DFT results

compound, system, functional, remark, "E_B(Zn 2p3/2) (adsorbate-free surface E_vac = 0, calibrated to one experimental line) [eV]"
"ZnO(0001) (wurtzite, hydroxylated, 5.6 bridging OH/nm²)", "surface Zn atom (bonded to 3 O; 1.5 Å below the adsorbate-free surface's top heavy atom) beside intact adsorbed MoF6, adsorption density 0.92 nm⁻²", HSE06 ΔSCF on r²SCAN+rVV10 geometries, "its lab check passed, but had no case like this; the slab has an unscreened polarization field; partly dissociated, with a bond stretched by over 18%; the slab's own field lowers the top's lines by roughly 0.2 eV against the substrate's; its calibration, in a metal, may not carry over; a bond of the surface opens", 1025.24